Calculated properties

| compound | space group | system | lab value | functional | remark | result |
|---|---|---|---|---|---|---|
| corundum-type gallium oxide | - | +3% biaxial strain in the (10-10) plane | unstrained Ga2O3 (α (corundum), R-3c): smallest direct gap = 5.3 eV | HSEsol | - | theoretical smallest direct gap 4.121 eV |
| Tl2YLaTeS3 | Pm, monoclinic | - | - | DFT-LDA | doubtful: it includes the strain energy of another functional's geometry | formation energy referenced to the P2/m phases of LaYTl2S4 and LaYTl2Te4 23.05 meV/atom |
| Mg2Zn2S3Te | Amm2 | at 4 GPa | - | GGA-PBEsol | - | volume per atom 22 Å³/atom |
| NaCuHgSnSSe3 | P1 | - | - | PET-MAD-S 1.6 (machine-learned potential) | - | volume per atom 26 Å³/atom |
| TiTlAu2AgS4 | P-42m, tetragonal | - | - | GW (G0W0@r2SCAN) | - | theoretical bandgap 1.8 eV |
| InAgZr6 | Pm-3, cubic | - | - | PET-MAD-S 1.6 (machine-learned potential) | - | bulk modulus K 96 GPa |
| Ga4PtZn3 | P4/mmm, tetragonal | - | - | r²SCAN | - | volume per atom 16 Å³/atom |
| Ba2ZrTiO6 | Fm-3m | +1.5% uniaxial strain along [111] | - | r²SCAN | without LO-TO splitting | maximum zone-center phonon frequency (no LO-TO splitting) 770 cm^-1 |